crystal  symmetry  system  method  remark  result
alpha-cristobalite-like carbon dioxide  -  (100) surface plane, 8.0 Å film  DFT (PBE)  -  electron affinity 3.37 eV
wilkmanite (trinickel tetraselenide)  C2/m  Br_Se defect (4-fold site), 1 in 16  DFT (r2SCAN)  -  lattice constant a 12.18 Å; lattice constant b 3.616 Å; lattice constant c 6.164 Å; mean distance from the doped site to its 4 nearest neighbours 2.582 Å; change in volume per atom 1.194 %
Ti2TaCo9  P4/mmm  Al_Co defect (site 4 of 4), 11.1% Al  DFT (PBE)  -  density of states within about 0.4 eV of the Fermi level 1.006 states/eV per atom
Si5Ge3  P-43m  -  PW91  doubtful: it includes the strain energy of another functional's geometry  energy of mixing from Ge and Si in the Fd-3m structure 20.50 meV/atom